Calculations on TiNi₄Ge₃ (No. 229) with HSE06 hybrid DFT (remark: without LO-TO splitting) yield a highest Γ-point phonon frequency of 269 cm-1.
Calculations on Pt₂Se₃Te (No. 156) (at 1 GPa) with r2SCAN+D3(BJ) (remark: without LO-TO splitting) yield a highest Γ-point phonon frequency of 222 cm-1.
With rVV10, we obtain for TeCl₃ (No. 8) (at 2 GPa) (remark: without LO-TO splitting) a highest Γ-point phonon frequency of 298 cm-1.
With DFT (PBEsol), we obtain for orthorhombic cesium lead bromide (No. 62) (remark: without LO-TO splitting) a highest Γ-point phonon frequency of 145 cm-1.